First-principles data

When the complex formed by substitutional Al and substitutional Se in Si (net spin 0 μB at charge +1 and 1 μB at charge 0) is calculated with DD-r2SCAN, the generalized coordinate change ΔQ, charge states +1/0 is 0.95 amu^½ Å and the maximum displacement of any atom between the q = +1 and q = 0 geometries is 0.08 Å.
We ran rev-vdW-DF2//r2SCAN+rVV10 on the reaction OH* + H* → O* + H2(g) (elimination from an adsorbed fragment; the group's H leaves with the other site's H, and its O atom bonds to that site) at two bonded surface atoms (Al-OH and N-H) on otherwise clean AlN(10-10) (1.23 nm² cell) (remark: not checked against measurements) and found that its ΔE_rxn (to separated products) is 4.28 eV, its ΔE_rxn to the adsorbed products, prior to product desorption is 4.03 eV and its E_des of the gas-phase product is 0.25 eV.
We ran r2SCAN molecular dynamics on one impact of a neutral 15 eV Ar atom on amorphous Si3N4 bearing fluorine and NH in a rearranged geometry (incident along the normal, aimed at a point 0.1 Å from the highest Si atom, on a line that passes 0.69 Å from F 0.6 Å above the top and 0.10 Å from Si 0.8 Å below the top, slab at 0 K, depths below the host's highest atom, negative above it) (remark: one trajectory, not a mean; a learned potential made the glass) and found that its slab kinetic energy at 235.3 fs is 4.98 eV and its slab kinetic energy at 316.3 fs is 4.32 eV.
When Al on Si's site near the interface of SiO2 on the polar faces of Al0.25Ga0.75N (5.7 Å into the amorphous SiO2 from interface 2, the N face, (000-1), of Al0.25Ga0.75N against SiO2, at a site bonded to 4 O) is calculated with HISS (remark: one site in one model; the same calculation in HSE06 missed its lab check), the effective U for charge state 0 is -0.01 eV.
When interstitially incorporated Ga in amorphous W36Si14N50 (relaxed from the largest voids, mean over sites) is calculated with r²SCAN (remark: this method missed its lab check; a learned potential made the glass; the glass settled further at some sites; single hops understate the barrier to diffusion), the minimum single-hop barrier is 1.08 eV and the transition-state solution energy for the easiest hop, relative to bulk gallium is 1.67 eV.
We ran r2SCAN+rVV10 on a single Co adatom on Cu(110) under 1.5% of biaxial tension and found that its shortest adatom–Cu bond length at the saddle point of the hop with the lowest activation energy is 2.32 Å, its Δz from the clean surface's topmost atom, at the saddle point of the hop with the lowest activation energy is 1.06 Å, its atoms-in-molecules (AIM) charge at the saddle point of the minimum-barrier hop is 0.17 e and its abs(m_s) of the adatom from Hirshfeld partitioning, saddle point of the lowest-barrier hop is 2.07 Bohr magnetons.
We ran LDA on r2SCAN+rVV10 geometries on a ferroelectric Pca2_1 Hf0.5Zr0.5O2(001) film sandwiched between Mo(110) electrodes under short-circuit conditions (8 cation planes thick, ordered alloy, bcc Mo strained to fit the film, abrupt single-domain model, polarization counted from cubic fluorite, with 1/2 O added and 1/2 H added for each outermost cation at its top interface) (remark: not checked against measurements; such voltages were far off in lab checks, mostly with the wrong sign) and found that its built-in voltage (Φ_Bn,top − Φ_Bn,bottom)/q at D = 0 is 0.10 V.
We ran HSE06 on a Co substitutional on Zn in zinc-blende ZnS (F-43m) (in its lowest form at each charge) (remark: not checked against measurements) and found that its relaxation volume for q = -1, E_F at the VBM is -3.5 Å³, its relaxation volume in charge state -1 with the Fermi level at the conduction band minimum is -13.6 Å³, its formation energy shift per percent of tensile biaxial (001) strain, q = -1, at E_F = E_V is 13 meV/%, its minimum ∂E_form/∂ε over orientations, uniaxial tension along [110] with lateral relaxation, charge state -1, Fermi level at E_v is 2 meV/% and its upper limit over orientations of the formation energy vs. tensile strain slope, uniaxial stress along [110], charge -1, Fermi energy at the valence band edge is 12 meV/%.
We ran HSE06 ΔSCF on r2SCAN geometries on the complex formed by a Sr substitutional on Hf and a Ta substitutional on Hf in HfZrO4 (Pc) (polar orthorhombic phase, Hf and Zr in alternate (001) planes, charge -1, atom: Sr with 8 O at 2.26 to 3.08 Å, part of the defect) (remark: such values missed their lab check, which had only other elements) and found that its Sr 3d XPS chemical shift vs. Sr on the Hf site (q = -2) is 0.23 eV.
When a Ga atom (bonded to 4 O; 3.91 Å from the defect) at an O vacancy with one H 3.4 Å away (charge -1; as H on metal; the missing O was bonded to 3 In and 1 Ga; the metals nearest to the vacant site are Ga at 1.5 Å, Zn at 1.9 Å, Ga at 2.2 Å, Zn at 3.2 Å and Ga at 3.3 Å) in non-crystalline InGaZnO4 is calculated with r²SCAN (remark: such values missed their lab check; a learned potential made the glass; metals trap two of the electrons, and in HSE06 such forms are almost never as stable as charge +1), the C_Q(⁷¹Ga) is 21.3 MHz and the quadrupolar asymmetry parameter η_Q is 0.76.
When the removal of one surface atom as GeCl2(g) on germanium (111), monolayer hydrogen-terminated (one H per top Ge atom), after 2.4 H per nm² are replaced by chlorine (1.25 nm² cell) is calculated with HSE06//r2SCAN+rVV10 (remark: not checked against measurements; an upper bound; its electronic state is in doubt), the lowest removal energy found among the sites, with any ligands supplied by the surface is 4.61 eV.
When the aqueous cleavage of the Ge-O bond of Ge(GeH3)2(OH)-OGeH3 (a cluster model of germanium's native oxide) by H2O2 (keeping its O-O bond) (3 further explicit waters, etchant at 1 mol/L, associative path) is calculated with ωB97M-V/C-PCM//B3LYP-D4 (remark: this method missed its lab check), the Δ‡G at 25 °C (greatest increase from the reactants or any preceding local minimum) is 96.0 kJ/mol and the lg(k/s⁻¹) per bond from Eyring theory at 25 °C and c(etchant) = 1 mol/L is -4.0.
When N(CH3)2 on C/Mo(321) at an C precoverage of 7.2 atoms/nm² (1.67 nm² cell) is calculated with optB88-vdW//rev-vdW-DF2 (remark: the same calculation in rev-vdW-DF2 missed its lab check on clean surfaces; the surface itself rearranges; the clean surface's cell may differ in width), the adsorption energy difference from the bare surface (positive if weaker) is -0.44 eV.
When the recoil ejection of Hf(NH3) from the surface of aminated monoclinic HfO2(001), with 3.8 bridging NH2 and 3.8 bridging OH per nm², then modified (added HF: 0.9 per nm²) (kick along the outward normal to the group Hf(NH3) as a whole, which has 5 Hf-O and 1 Hf-F bonds to the surface and whose Hf lies 2.72 Å below the highest atom, 1.06 nm² cell at 0 K, one trajectory after a recoil of 19.27 eV) is calculated with r2SCAN molecular dynamics (remark: may be off, as the trajectory didn't conserve energy well), the polar ejection angle θ of HfFO(OH) at the moment of escape is 42 °, the parallel kinetic energy E_∥ of HfFO(OH) on clearing the surface is 0.78 eV, the internal kinetic energy of HfFO(OH) at the moment of escape is 0.74 eV, the instantaneous kinetic energy of the substrate atoms as the HfFO(OH) breaks clear is 5.69 eV and the maximum substrate atom displacement at the moment of HfFO(OH) escape is 3.04 Å.
When a Fe substitutional on La in hexagonal La2O3 (P-3m1) (charge +1, spin 3, about Cs symmetry, nucleus: La with 7 O at 2.32 to 2.73 Å, 3.38 Å from the atom with the most spin, mean of 2 alike) is calculated with r2SCAN on HSE06 geometries, the Voronoi atomic spin population ρ is 0.002 electrons.
We ran rev-vdW-DF2 on CH3CH2CH2N(CH3)CH3 adsorbed on Al/Cu-terminated θ-CuAl2(101) and found that its d_min(N–Al), adsorbate N to surface Al is 2.16 Å, its longest intra-adsorbate C-C bond length is 1.53 Å and its longest C–N bond in the adsorbed species is 1.50 Å.
When a vanadium substitutional on Ti in tetragonal SrTiO3 (charge -1, spin 1, about C1 symmetry, nucleus: Ti with 6 O at 1.85 to 2.04 Å, 3.87 Å from the atom with the most spin) is calculated with r2SCAN on HSE06 geometries (remark: some of the distortion may be the host's own), the Voronoi atomic spin population ρ is 0.051 electrons.
When the complex formed by a B substitutional on Mg and a Sc substitutional on Mg in MgO (charge +1, Cs symmetry, local vibrational mode: the highest of 3) is calculated with r²SCAN (remark: its lab check passed, but had no case like this), the harmonic vibrational frequency shift on substituting ¹⁰B for the defect's ¹¹B is 26.3 1/cm.
When the reaction Cl* + H* → HCl(g) (recombinative desorption) at an adatom and the nearest rest atom (Ge-Cl and Sn-H) on otherwise clean 2×2 adatom reconstruction of Ge(111) (1.66 nm² cell) is calculated with r2SCAN+rVV10 (remark: this method missed its lab check on barriers), the forward activation energy is 1.07 eV and the reverse barrier from the adsorbed products is 0.26 eV.
We ran RPBE on the S–vacancy complex in Ni (Fm-3m) (ferromagnetic, vacancies in equilibrium, under 1 bar each of H2S and H2, if no compound forms) (remark: not checked against measurements) and found that its log10 of the sulfur solubility (atoms per host atom) at 100 °C is -12.8, its log10 of the sulfur solubility (atoms per host atom) at 400 °C is -7.3 and its log10 of the sulfur solubility (atoms per host atom) at 800 °C is -4.6.
When an EtCp overlayer on the (100) face of iridium (1.19 nm² cell) is calculated with r2SCAN+rVV10//rev-vdW-DF2 (remark: not checked against measurements), the integral formation energy per adsorbate at 0.8 nm⁻², CH4(g)/H2(g) references is 4.40 eV, the integral formation energy per adsorbate at 1.7 nm⁻², CH4(g)/H2(g) references is 4.47 eV, the integral formation energy per adsorbate at 2.5 nm⁻², CH4(g)/H2(g) references is 4.65 eV and the integral formation energy per adsorbate at 3.4 nm⁻², CH4(g)/H2(g) references is 5.00 eV.
We ran LAK on r2SCAN geometries on α-Ga2O3 (R-3c) with Hf on 3.12% of the Ga sites (1.3×10²¹ cm⁻³) (periodic array of neutral dopants, at the undoped r2SCAN lattice, no spin-orbit coupling) (remark: not checked against measurements) and found that its band velocity renormalization v/v_undoped at the Fermi surface (corrected for Brillouin-zone folding) is 0.98, its spectral weight of the unfolded band at the Fermi surface is 97 %, its Hf contribution to the band at the Fermi level is 1.0 % and its replaced-atom character of the undoped band at the Fermi surface is 1.7 %.
When gaseous BiCl3 (name: bismuth trichloride) is calculated with G0W0@ωB97X-D3(BJ)//ωB97X-D3(BJ), the binding energy of occupied level 1, counted from the highest, with levels of like energy grouped is 11.0 eV.
When a single V adatom on W(100) is calculated with transition-state theory on RPBE with r2SCAN+rVV10's prefactor (remark: the same calculation in r2SCAN+rVV10 missed its lab check on barriers), the hop frequency per pathway in the easiest direction at 25 °C is 6.2e-10 s⁻¹, the hop frequency per pathway in the easiest direction at 100 °C is 1.7e-05 s⁻¹, the hop frequency per pathway in the easiest direction at 250 °C is 2.0 s⁻¹ and the hop frequency per pathway in the easiest direction at 400 °C is 1300 s⁻¹.